Simulation summary

According to PBEsol ΔSCF on r²SCAN+rVV10 geometries, a surface Y atom (bonded to 5 O, and to F and O of the adsorbate; 1.6 Å below the adsorbate-free surface's top heavy atom) beside the adsorbed product of the step OH* + CF3COOH → O2CCF3* + H2O on hydroxyl-terminated bixbyite Y<sub>2</sub>O<sub>3</sub>(111) with 3.1 bridging OH groups per square nanometer (coverage = 0.52/nm2) (remark: its lab check passed, but had no case like this; its calibration, in a metal, may not carry over; the product may have lower forms; less sure for a transition metal in a compound) has a core-level Y 3d5/2 binding energy (from the vacuum level of the adsorbate-free surface, calibrated to one measured line) of 160.09 eV. According to HSE06 ΔSCF on r²SCAN+rVV10 geometries, a Y atom (bonded to 15 C, and to O of the surface) of intact adsorbed Y(EtCp)3 on α-cristobalite SiO<sub>2</sub>(101) surface with 4.9 single silanol groups per nm² (coverage = 0.61/nm2) (remark: its lab check passed, but had no case like this; its calibration, in a metal, may not carry over; less sure for a transition metal in a compound) has a core-level Y 3d5/2 binding energy (from the vacuum level of the adsorbate-free surface, calibrated to one measured line) of 162.09 eV.